DFT results

According to HSE06, triclinic C11H8ClN3O (space group No. 2) has a calculated direct gap Eg^dir of 3.45 eV and a calculated E_gap with SO coupling of 3.41 eV.